{"formula": "gas-phase reaction Ni(CO)3(PEt3) → Ni(CO)2(PEt3) + CO", "xc": "a collision-limit estimate on PBE0-D3(BJ)", "remark": "not checked against measurements", "log₁₀ of the upper-bound high-pressure-limit rate coefficient in s⁻¹ at 200 °C": 4.6, "log₁₀ of the upper-bound high-pressure-limit rate coefficient in s⁻¹ at 300 °C": 7.1, "log₁₀ of the upper-bound high-pressure-limit rate coefficient in s⁻¹ at 400 °C": 8.9}
{"formula": "amorphous Si3N4, surface groups: 4.3 NH2/nm² + 4.3 NH/nm²", "case": "reaction N-H* + Ru(EtCp)2 → N-Ru(EtCp)* + EtCpH (Ru(EtCp)2 = bis(ethylcyclopentadienyl)ruthenium) at a full inhibitor layer of acetic acid (bound by AcOH + NH2* → C2H3O2* + NH3; 4.3 per nm²), 10 Pa gas pressure, 1.16 nm² cell", "xc": "transition-state theory on optB88-vdW//r2SCAN+rVV10", "remark": "not checked against measurements; a spectator ligand has slipped on or left its metal; its edge-sharing tetrahedra may be unusually reactive; one patch of a glass that a learned potential made; the slab has a lower form; with estimated vibrations", "common logarithm of the net per-site reaction rate in s⁻¹ at 150 °C, competition from other reactions ignored": -22.7, "common logarithm of the net per-site reaction rate in s⁻¹ at 250 °C, competition from other reactions ignored": -18.7, "common logarithm of the net per-site reaction rate in s⁻¹ at 350 °C, competition from other reactions ignored": -15.9}
{"formula": "B-Ta2O5", "case": "Ir on the Ta site", "xc": "hybrid DFT (HSE06)", "lowest stable charge state [e]": -2}
{"formula": "cuprite (Cu2O)", "case": "Bi on the Cu site", "xc": "hybrid DFT (HSE06)", "d_min(Bi–O), q = +2 [Å]": 2.26, "Bi dopant offset from the lattice site at q = +2 [Å]": 0.03, "d_min(Bi–O), q = +1 [Å]": 2.27, "Bi dopant offset from the lattice site at q = +1 [Å]": 0.01, "d_min(Bi–O), q = 0 [Å]": 2.32, "Bi dopant offset from the lattice site at q = 0 [Å]": 0.00}